DFT results

MoSi2C3 [#186] / HSE06 / C33 520.9 GPa / C44 112.3 GPa / isotropic Poisson ratio (VRH) 0.247 / aggregate compressional wave velocity VP 9.509 km/s / polycrystalline shear wave velocity 5.514 km/s / Debye temperature (elastic) 817.6 K
Ti2ZnAl3 [#166] / PBEsol / C33 259.7 GPa / C44 99.65 GPa / isotropic Poisson ratio (VRH) 0.173 / aggregate compressional wave velocity VP 7.616 km/s / polycrystalline shear wave velocity 4.787 km/s / Debye temperature (elastic) 632.3 K
W2TiCuAl8 [P312] / PBEsol / C33 237.1 GPa / C44 76.64 GPa / isotropic Poisson ratio (VRH) 0.306 / aggregate compressional wave velocity VP 5.835 km/s / polycrystalline shear wave velocity 3.082 km/s / Debye temperature (elastic) 415.9 K
Pb2CaAsBr2Cl [#123] / PBEsol / C33 89.76 GPa / C44 10.04 GPa / isotropic Poisson ratio (VRH) 0.316 / aggregate compressional wave velocity VP 3.286 km/s / polycrystalline shear wave velocity 1.704 km/s / Debye temperature (elastic) 181.5 K
Hf3ScP4 [P3m1] / PBEsol / C33 251.5 GPa / C44 127.4 GPa / isotropic Poisson ratio (VRH) 0.239 / aggregate compressional wave velocity VP 5.582 km/s / polycrystalline shear wave velocity 3.269 km/s / Debye temperature (elastic) 414.1 K
Rb3YCl6 [#148] / HISS / C33 17.62 GPa / C44 5.64 GPa / isotropic Poisson ratio (VRH) 0.326 / aggregate compressional wave velocity VP 2.900 km/s / polycrystalline shear wave velocity 1.473 km/s / Debye temperature (elastic) 149.1 K
LaZnSi [#119] / PBEsol / C33 181.7 GPa / C44 61.69 GPa / orientationally averaged unscreened plasma frequency 2.903 eV / in-plane Drude plasma frequency 2.762 eV / Drude plasma frequency for light polarized along c 3.167 eV / bulk resistivity × MFP, directional mean 22.05 10⁻¹⁶ Ω m²
In2Al2NSb3 [P-4m2] / PBEsol / C33 76.94 GPa / C44 27.12 GPa / isotropic Poisson ratio (VRH) 0.343 / Vickers hardness HV from an empirical formula 3.178 GPa / aggregate compressional wave velocity VP 4.100 km/s / polycrystalline shear wave velocity 2.003 km/s
SrMgScPt2 [#119] / HSE06 / C33 133.7 GPa / C44 24.88 GPa / isotropic Poisson ratio (VRH) 0.338 / aggregate compressional wave velocity VP 3.807 km/s / polycrystalline shear wave velocity 1.885 km/s / Debye temperature (elastic) 223.0 K
Ba2ZnCu [#123] / PBEsol / C33 42.50 GPa / C44 14.70 GPa / orientationally averaged unscreened plasma frequency 4.791 eV / in-plane Drude plasma frequency 4.779 eV / Drude plasma frequency for light polarized along c 4.814 eV / bulk resistivity × MFP, directional mean 10.68 10⁻¹⁶ Ω m²
Nb2NiAl3 [#194] / PBEsol / C33 313.2 GPa / C44 112.0 GPa / isotropic Poisson ratio (VRH) 0.225 / aggregate compressional wave velocity VP 7.188 km/s / polycrystalline shear wave velocity 4.284 km/s / Debye temperature (elastic) 577.8 K
Sr4N2ClI [#166] / PBEsol / C33 88.06 GPa / C44 27.49 GPa / isotropic Poisson ratio (VRH) 0.249 / aggregate compressional wave velocity VP 4.405 km/s / polycrystalline shear wave velocity 2.548 km/s / Debye temperature (elastic) 290.7 K
LaMgPtGe2 [I-4m2] / HSE06 / C33 174.5 GPa / C44 72.21 GPa / isotropic Poisson ratio (VRH) 0.249 / aggregate compressional wave velocity VP 4.643 km/s / polycrystalline shear wave velocity 2.683 km/s / Debye temperature (elastic) 327.0 K
Ti3Cu2 [#139] / optPBE-vdW / C33 154.6 GPa / C44 79.83 GPa / isotropic Poisson ratio (VRH) 0.314 / aggregate compressional wave velocity VP 5.645 km/s / polycrystalline shear wave velocity 2.938 km/s / Debye temperature (elastic) 396.2 K [experimental value: Cu0.4Ti0.6 (alloy, amorphous): Debye temperature 306 K (calorimetric, melt-spun ribbon, from low-temperature T^3 term, pulse calorimetry)]
HfZrCSe [#160] / PBEsol / C33 324.3 GPa / C44 143.2 GPa / orientationally averaged unscreened plasma frequency 1.650 eV / in-plane Drude plasma frequency 1.792 eV / Drude plasma frequency for light polarized along c 1.321 eV / bulk resistivity × MFP, directional mean 76.50 10⁻¹⁶ Ω m²
Mo3Rh2Pt [#187] / vdW-DF3-opt2 / C33 522.7 GPa / C44 136.4 GPa / isotropic Poisson ratio (VRH) 0.329 / aggregate compressional wave velocity VP 5.731 km/s / polycrystalline shear wave velocity 2.896 km/s / Debye temperature (elastic) 394.1 K
RuAuSn4 [#123] / PBEsol / C33 129.2 GPa / C44 30.36 GPa / orientationally averaged unscreened plasma frequency 4.387 eV / in-plane Drude plasma frequency 4.651 eV / Drude plasma frequency for light polarized along c 3.805 eV / bulk resistivity × MFP, directional mean 17.94 10⁻¹⁶ Ω m²
Y3PtGa3Si2 [#189] / PBEsol / C33 188.0 GPa / C44 87.01 GPa / isotropic Poisson ratio (VRH) 0.282 / aggregate compressional wave velocity VP 4.803 km/s / polycrystalline shear wave velocity 2.648 km/s / Debye temperature (elastic) 330.6 K
LiYAl4 [#164] / PBEsol / C33 116.1 GPa / C44 30.50 GPa / isotropic Poisson ratio (VRH) 0.247 / aggregate compressional wave velocity VP 6.314 km/s / polycrystalline shear wave velocity 3.658 km/s / Debye temperature (elastic) 453.1 K
TaVCN [P-3m1] / PBEsol / C33 685.4 GPa / C44 223.1 GPa / isotropic Poisson ratio (VRH) 0.230 / aggregate compressional wave velocity VP 7.431 km/s / polycrystalline shear wave velocity 4.399 km/s / Debye temperature (elastic) 674.1 K
Zr5S2Se6Te2 [#156] / rVV10 / C33 43.53 GPa / C44 10.82 GPa / isotropic Poisson ratio (VRH) 0.248
RbAgSnCl6 [#149] / PBEsol / C33 13.82 GPa / C44 6.01 GPa / isotropic Poisson ratio (VRH) 0.358 / aggregate compressional wave velocity VP 2.569 km/s / polycrystalline shear wave velocity 1.206 km/s / Debye temperature (elastic) 128.3 K
Hf2S2SeTe [P3m1] / rVV10 / C33 41.33 GPa / C44 10.05 GPa / isotropic Poisson ratio (VRH) 0.246
Ca3ZnAl3Ge2 [P-62m] / PBEsol / C33 117.5 GPa / C44 56.66 GPa / isotropic Poisson ratio (VRH) 0.214 / aggregate compressional wave velocity VP 5.641 km/s / polycrystalline shear wave velocity 3.402 km/s / Debye temperature (elastic) 410.3 K
ZrO2 [P42/nmc], at 10 GPa / r2SCAN / C33 401.9 GPa / C44 57.79 GPa / isotropic Poisson ratio (VRH) 0.315 / aggregate compressional wave velocity VP 7.742 km/s / polycrystalline shear wave velocity 4.027 km/s / Debye temperature (elastic) 607.3 K [experimental value: ZrO2 (phase not stated) at ambient pressure: longitudinal speed of sound 7020 m/s (ceramic, sample density 5.70 g/cm3), transverse speed of sound 3660 m/s, or 3.66 km/s (ceramic, sample density 5.70 g/cm3); ZrO2 (tetragonal, P42/nmc) at ambient pressure: Poisson's ratio 0.31 (TZP ceramic)]
Mo4Pt [#166] / PBEsol / C33 483.0 GPa / C44 96.02 GPa / orientationally averaged unscreened plasma frequency 4.830 eV / in-plane Drude plasma frequency 4.599 eV / bulk resistivity × MFP, directional mean 10.19 10⁻¹⁶ Ω m² / resistivity–mean free path product in the basal plane 10.80 10⁻¹⁶ Ω m²
HfWTiN3 [#164] / PBEsol / C33 438.5 GPa / C44 219.6 GPa / isotropic Poisson ratio (VRH) 0.310 / aggregate compressional wave velocity VP 6.380 km/s / polycrystalline shear wave velocity 3.349 km/s / Debye temperature (elastic) 514.1 K
TiTa3Nb2C6 [P3m1] / PBEsol / C33 565.6 GPa / C44 256.0 GPa / isotropic Poisson ratio (VRH) 0.219 / aggregate compressional wave velocity VP 7.540 km/s / polycrystalline shear wave velocity 4.522 km/s / Debye temperature (elastic) 673.7 K
Ti2PtAl3 [#166] / HSE06 / C33 331.6 GPa / C44 105.9 GPa / isotropic Poisson ratio (VRH) 0.223 / aggregate compressional wave velocity VP 6.601 km/s / polycrystalline shear wave velocity 3.941 km/s / Debye temperature (elastic) 520.8 K
KRb3Sr4As4 [#107] / PBEsol / C33 32.42 GPa / C44 1.09 GPa / frequency of the highest optical mode at Γ in the computed cell 166.5 1/cm / isotropic Poisson ratio (VRH) 0.373
ZrNbN2 [#174] / PBEsol / C33 509.7 GPa / C44 138.0 GPa / isotropic Poisson ratio (VRH) 0.278 / aggregate compressional wave velocity VP 7.773 km/s / polycrystalline shear wave velocity 4.309 km/s / Debye temperature (elastic) 624.0 K
Ti4AlGe [I422] / PBEsol / C33 260.6 GPa / C44 91.34 GPa / isotropic Poisson ratio (VRH) 0.268 / aggregate compressional wave velocity VP 6.622 km/s / polycrystalline shear wave velocity 3.726 km/s / Debye temperature (elastic) 488.3 K